Calculated properties

| compound | symmetry | case | method | remark | result |
|---|---|---|---|---|---|
| I-adsorbed Pt(111) (θ = 7.5 I/nm², initially adsorbate-free surface) | - | removal of one surface atom as PtI(g), 0.80 nm² cell | rev-vdW-DF2//r²SCAN+rVV10 | not checked against measurements; a rebuilt layer, which a real surface needn't reach; an upper bound | energy of removal at the most favourable site found, using surface ligands where any are needed 4.69 eV |
| the gas-phase dissociative electron attachment e⁻ + In(NEtMe)3 → In(NEtMe)2⁻ + NEtMe | - | - | r²SCAN-D4//ωB97X-D3(BJ) | not checked against measurements | thermochemical threshold at 0 K 0.08 eV |
| hydrogen interstitial in low-density a-InGaZnO₄ with a density of 4.75 g cm⁻³ | - | mean over sites | HSE06 (relaxed in HSE06) | a learned potential made the glass; not checked against measurements; leaves out levels buried in the valence band, so may be too shallow; some of its traps are shallow in r2SCAN, and may ionise in a larger cell | filled Kohn-Sham defect level relative to the conduction band minimum (charge -1, as a hydroxyl beside two trapped electrons) -1.05 eV |
| wurtzite-structure GaN with 16.7% of its cation sites occupied by B | - | (0001) film at +2% biaxial strain, one quasi-random Ga40B8N48 cell | r²SCAN+rVV10 | not checked against measurements | c-axis longitudinal speed of sound under open-circuit conditions 8.47 km s⁻¹ |
| iridium | Fm-3m, No. 225 | non-close-packed step running along [11-2] on the (111) surface, unreconstructed, one layer high, from the vicinal (465) surface with terraces 13.6 Å wide | DFT-PBEsol | such dipoles came out smaller than the few measured ones | dipole moment per step-edge period μ_step (positive for a work function decrease) 0.397 D |
| Si2N2O | Cmc21 | O on N's site next to a vacancy of Si, charge -2, spin 1/2, about C1 symmetry, nucleus: Si with 2 O at 1.65 to 1.67 Å and 2 N at 1.66 to 1.75 Å, part of the defect, 1.66 Å from the atom with the most spin | PBEsol on HSE06 geometries | - | net spin within the atom's Voronoi cell 0.011 electrons |
| amorphous In-Ga-Zn oxide (In:Ga:Zn = 2:1:3) | - | O atom (neighbours Ga at 1.81 Å (which has 3 O), Ga at 1.83 Å (4 O), In at 2.18 Å (6 O); 3.02 Å from the defect) at an O vacancy (charge +1; the missing O was bonded to 1 Ga and 3 Zn; nearest metals Ga at 1.8 Å, Zn at 1.9 Å, Zn at 2.4 Å, Zn at 2.4 Å and Zn at 3.3 Å) | LAK on r²SCAN geometries | a learned potential made the glass; it may ionize in a larger cell; this form is never the stable one in HSE06 | s-projected atomic spin population (PAW sphere) 0.003 electrons; p spin population ρ_p inside the atom's PAW sphere 0.050 electrons |
| amorphous In-Ga-Zn oxide (In:Ga:Zn = 1:2:1) | - | In atom (neighbours O at 2.02, 2.05, 2.23, 2.29, 2.33 and 2.60 Å; nearest metal Ga at 3.24 Å; 2.66 Å from the defect) at interstitial H (charge +1; as a hydroxyl; nearest metals Ga at 2.5 Å, In at 2.7 Å, Zn at 2.7 Å, In at 2.9 Å and Ga at 2.9 Å) | HSE06 on r²SCAN geometries | such values missed their lab check, which had only other elements; a learned potential made the glass | ¹¹⁵In quadrupolar coupling constant C_Q -424 MHz; asymmetry parameter η of the electric field gradient tensor 0.31 |